We ran rev-vdW-DF2 on MoO(CH3)Cl3 adsorbed on the Mo(111) surface (remark: some starts fell apart, so it may be short-lived) and found that its minimum Mo(ads)-Mo(surf) bond distance is 2.81 Å, its minimum adsorbate–surface Cl–Mo distance is 2.46 Å, its minimum adsorbate–surface O–Mo distance is 1.83 Å, its internal Mo-C bond length of the adsorbate is 2.21 Å, its internal C-H bond length of the adsorbate is 1.10 Å and its max. Mo-Cl bond length (adsorbate) is 2.63 Å.
When Mo(H2O)(NH2)(ads) on β-Mo2N(001) (Mo/N-term.) is calculated with rev-vdW-DF2, the minimum Mo(ads)-Mo(surf) bond distance is 2.26 Å, the minimum adsorbate–surface N–Mo distance is 2.15 Å, the internal Mo-N bond length of the adsorbate is 2.09 Å, the internal N-H bond length of the adsorbate is 1.03 Å, the internal Mo-O bond length of the adsorbate is 2.22 Å and the max. O-H bond length (adsorbate) is 0.99 Å.